When oxygen vacancy in 2:3:1 amorphous In-Ga-Zn oxide (In:Ga:Zn cation ratio) (model 2 (174 atoms/cell)) is calculated with r²SCAN + transition-state theory (remark: a learned potential made the glass; not checked against measurements; corrected for the glass's own relaxation), the log₁₀(D / cm² s⁻¹) at 100 °C for EF = E_CBM, including trapping at q = 0 is -25.7, the log₁₀(D / cm² s⁻¹) at 200 °C for EF = E_CBM, including trapping at q = 0 is -20.6, the log₁₀(D / cm² s⁻¹) at 300 °C for EF = E_CBM, including trapping at q = 0 is -17.3 and the log₁₀(D / cm² s⁻¹) at 400 °C for EF = E_CBM, including trapping at q = 0 is -15.0. We ran DD-PBE0 + transition-state theory with r²SCAN prefactors on interstitial H in amorphous Ga-Zn oxide (Ga:Zn = 2:1) (168-atom sample no. 2) (remark: a learned potential made the glass; the activation energy is too high, to judge by measurements) and found that its log₁₀(D / cm² s⁻¹) at 100 °C for EF = E_CBM, including trapping at q = -1 is -31.2, its log₁₀(D / cm² s⁻¹) at 200 °C for EF = E_CBM, including trapping at q = -1 is -24.8, its log₁₀(D / cm² s⁻¹) at 300 °C for EF = E_CBM, including trapping at q = -1 is -20.6 and its log₁₀(D / cm² s⁻¹) at 400 °C for EF = E_CBM, including trapping at q = -1 is -17.7. When oxygen vacancy (V_O) in amorphous indium zinc oxide with In:Zn = 5:1 (model 4 (174 atoms/cell)) is calculated with HSE06 + transition-state theory with r²SCAN prefactors (remark: a learned potential made the glass; not checked against measurements; corrected for the glass's own relaxation), the log10 of the defect diffusivity in cm²/s, charge +2, 100 °C is -18.1, the log10 of the defect diffusivity in cm²/s, charge +2, 200 °C is -14.8, the log10 of the defect diffusivity in cm²/s, charge +2, 300 °C is -12.6 and the log10 of the defect diffusivity in cm²/s, charge +2, 400 °C is -11.1. We ran r²SCAN + transition-state theory on low-density a-InGaZnO4 (5.53 g/cm³) with interstitial H (model 8 (168 atoms/cell)) (remark: a learned potential made the glass; the activation energy is too high, to judge by measurements) and found that its log₁₀(D / cm² s⁻¹) at 100 °C for EF = E_CBM, including trapping at q = -1 is -18.9, its log₁₀(D / cm² s⁻¹) at 200 °C for EF = E_CBM, including trapping at q = -1 is -15.1, its log₁₀(D / cm² s⁻¹) at 300 °C for EF = E_CBM, including trapping at q = -1 is -12.7 and its log₁₀(D / cm² s⁻¹) at 400 °C for EF = E_CBM, including trapping at q = -1 is -10.9. When oxygen vacancy in 5:1:6 amorphous In-Ga-Zn oxide (In:Ga:Zn cation ratio) (average over samples) is calculated with HISS + transition-state theory with r²SCAN prefactors (remark: a learned potential made the glass; not checked against measurements), the log10 of the defect diffusivity in cm²/s, charge +2, 100 °C is -19.2, the log10 of the defect diffusivity in cm²/s, charge +2, 200 °C is -15.4, the log10 of the defect diffusivity in cm²/s, charge +2, 300 °C is -12.9 and the log10 of the defect diffusivity in cm²/s, charge +2, 400 °C is -11.2. When oxygen vacancy (V_O) in amorphous indium gallium oxide with In:Ga = 1:1 (model 3 (180 atoms/cell)) is calculated with DD-PBE0 + transition-state theory with r²SCAN prefactors (remark: a learned potential made the glass; not checked against measurements; the highest saddle's energy is only estimated; corrected for the glass's own relaxation), the log₁₀(D / cm² s⁻¹) at 100 °C for EF = E_CBM, including trapping at q = 0 is -24.5, the log₁₀(D / cm² s⁻¹) at 200 °C for EF = E_CBM, including trapping at q = 0 is -19.7 and the log₁₀(D / cm² s⁻¹) at 300 °C for EF = E_CBM, including trapping at q = 0 is -16.6. When oxygen vacancy (V_O) in amorphous gallium zinc oxide with Ga:Zn = 1:1 (model 4 (162 atoms/cell)) is calculated with DD-PBE0 + transition-state theory with r²SCAN prefactors (remark: a learned potential made the glass; not checked against measurements; corrected for the glass's own relaxation), the log10 of the defect diffusivity in cm²/s, charge +2, 100 °C is -27.3, the log10 of the defect diffusivity in cm²/s, charge +2, 200 °C is -21.7, the log10 of the defect diffusivity in cm²/s, charge +2, 300 °C is -18.2 and the log10 of the defect diffusivity in cm²/s, charge +2, 400 °C is -15.8. When hydrogen interstitial defect in amorphous In-Ga-Zn oxide of metal composition In:Ga:Zn = 1:4:1 (model 8 (174 atoms/cell)) is calculated with r²SCAN + transition-state theory (remark: a learned potential made the glass; the activation energy is too high, to judge by measurements), the log10 of the defect diffusivity in cm²/s, charge +1, 100 °C is -19.7, the log10 of the defect diffusivity in cm²/s, charge +1, 200 °C is -15.6, the log10 of the defect diffusivity in cm²/s, charge +1, 300 °C is -12.9 and the log10 of the defect diffusivity in cm²/s, charge +1, 400 °C is -11.0.